Calculated properties

silicon (Si), Li-Pt pair (Liᵢ–Pt(Si)), charge 0, spin 1/2, about C1 symmetry, nucleus: Si with 3 Si at 2.35 to 2.38 Å, 1 Pt at 2.36 Å and 1 Li at 2.67 Å, 2.36 Å from the atom with the most spin | PBEsol on HSE06 geometries (remark: the ground state is unsure; the isotropic part lacks core polarization) | isotropic hyperfine constant a(²⁹Si) -58.0 MHz | anisotropic part b of the silicon-29 hyperfine interaction (where A∥ = a + 2b) -15.6 MHz
3C-silicon carbide [F-43m, No. 216], vacancy-N pair (Va(Si)–N(C)), 3C polytype, charge -1, spin 1, about C3v symmetry, nucleus: Si with 4 C at 1.83 to 1.91 Å, 1.83 Å from the atom with the most spin, mean of 6 alike | PBEsol on HSE06 geometries (remark: the isotropic part lacks core polarization) | isotropic hyperfine constant a(²⁹Si) 8.06 MHz | anisotropic part b of the silicon-29 hyperfine interaction (where A∥ = a + 2b) -0.42 MHz
hafnium silicate (HfSiO₄) [I4₁/amd, No. 141], P-Al pair (P(Si)–Al(Si)), charge -1, spin 1/2, about C1 symmetry, nucleus: Si with 4 O at 1.62 to 1.63 Å, 5.5 Å from the atom with the most spin | PBEsol on HSE06 geometries (remark: this charge is never the stable one; the isotropic part lacks core polarization) | isotropic hyperfine constant a(²⁹Si) -2.18 MHz | anisotropic part b of the silicon-29 hyperfine interaction (where A∥ = a + 2b) -0.23 MHz
zinc-blende Si₀.₅Ge₀.₅ [F-43m, No. 216], Ir-on-Si substitution (Ir(Si)), an ordered alloy, charge 0, spin 1/2, about C3v symmetry, nucleus: Si with 4 Ge at 2.40 Å, 6.9 Å from the atom with the most spin, mean of 3 alike | PBEsol on HSE06 geometries (remark: the isotropic part lacks core polarization) | isotropic hyperfine constant a(²⁹Si) -2.97 MHz | anisotropic part b of the silicon-29 hyperfine interaction (where A∥ = a + 2b) -0.36 MHz